DFT results

| formula | space group | functional | minimum distance from Y to its nearest neighbors [Å] | distance from yttrium to the furthest atom in its first coordination sphere [Å] |
|---|---|---|---|---|
| monoclinic KYAg8 | C2/m, #12 | PBE | 3.053 | 3.836 |
| monoclinic LaYTa2O8 | P2, #3 | PBEsol | 2.285 | 2.563 |
| monoclinic ordered Y3Sc0.5Ga0.5N4 | C2/m, #12 | PBE | 2.370 | 2.467 |
| Y2Sc3N5 | C2/m | PBEsol | 2.316 | 2.392 |
| monoclinic YIn2N3 | C2/c, #15 | r2SCAN | 2.363 | 2.442 |
| monoclinic ordered YTa0.5Nb0.5O4 | C2, #5 | PBEsol | 2.282 | 2.435 |
| monoclinic LiYO2 | - | PBEsol | 2.195 | 2.326 |
| Y2HfTiO7 | Cm | r2SCAN | 2.191 | 2.602 |
| monoclinic YScGa4N6 | Cm, #8 | PBE | 2.247 | 2.361 |
| monoclinic Ba2YCu5S6 | C2/m, #12 | PBE | 2.735 | 2.775 |
| monoclinic YNbO4 | P2/c, #13 | PBEsol | 2.295 | 2.428 |
| monoclinic YSc2In3N6 | C2/m, #12 | PBEsol | 2.316 | 2.407 |